SiCl4* dissociation into SiCl3* and Cl* on Si-terminated C54 TiSi2(111) with 8.8 Si adatoms per nm², supercell area of 1.36 nm² by r2SCAN+rVV10//rev-vdW-DF2 (remark: the same calculation in rev-vdW-DF2 missed its lab check on clean surfaces' barriers; DFT didn't follow the whole path) → barrier height from the adsorbed reactant to the transition state 0.76 eV, activation energy of the reverse reaction from the separately adsorbed products 1.45 eV, Ea,app (from the gas-phase reactant) 0.38 eV
SiN(CH3)2(ads) → N(CH3)2(ads) + Si(ads) on Si-terminated NiSi2(111) by RPBE//rev-vdW-DF2 → barrier height from the adsorbed reactant to the transition state 0.57 eV
reaction C6H6* → cyclo[CCHCHCHCHCH]* + H* on Si-terminated hexagonal MoSi2(10-11) by rev-vdW-DF2 (remark: this method missed its lab check) → barrier height from the adsorbed reactant to the transition state 1.02 eV, Ea,app (from the gas-phase reactant) 0.52 eV
reaction Mo((CH3)3CN)2(N(CH3)2)2* → Mo((CH3)3CN)2(N(CH3)2)* + N(CH3)2* on Mo(321) by optB88-vdW//rev-vdW-DF2 (remark: the same calculation in rev-vdW-DF2 missed its lab check) → barrier height from the adsorbed reactant to the transition state 0.30 eV, Ea,app (from the gas-phase reactant) -4.38 eV
the reaction IrF6* → IrF5* + F* on Ir(111) precovered with 5.8 F per nm², 1.03 nm² cell by rev-vdW-DF2 (remark: this method missed its lab check on clean surfaces' barriers) → barrier height from the adsorbed reactant to the transition state 0.29 eV, Ea,app (from the gas-phase reactant) -1.93 eV, ETS(covered) − ETS(clean), both relative to the gas phase 0.24 eV
formation of cyclo[C(CH2CH3)CH2CH2CH2CH2]* and H* from cyclo[CH(CH2CH3)CH2CH2CH2CH2]* on the Rh(211) facet by optB88-vdW//rev-vdW-DF2 (remark: the same calculation in rev-vdW-DF2 missed its lab check) → barrier height from the adsorbed reactant to the transition state 0.66 eV, Ea,app (from the gas-phase reactant) -0.45 eV
Ru(CO)2(ads) → Ru(CO)(ads) + CO(ads) on N-covered Ru(0001), initial N coverage 3.9 atoms nm⁻², supercell area of 1.02 nm² by RPBE//rev-vdW-DF2 (remark: the barrier may be too high, as the path starts above the reactants' lowest state; the search may have missed a lower arrangement of the layer) → barrier height from the adsorbed reactant to the transition state 0.79 eV, activation energy of the reverse reaction from the separately adsorbed products 0.52 eV, ETS(covered) − ETS(clean), both relative to the gas phase 0.68 eV
bond-breaking step that turns adsorbed NH2 into adsorbed NH plus hydrogen adatom on Co/Si-terminated CoSi2(110) by rev-vdW-DF2 (remark: this method missed its lab check) → barrier height from the adsorbed reactant to the transition state 1.17 eV